Crystal, Space group, Theory, CIE L*, CIELAB red-green coordinate a*, b* (CIELAB color), "CIE 1976 a,b chroma"
Zn9LaCa2, "R-3m, no. 166", DFT-r2SCAN, 88, -1, 8, 8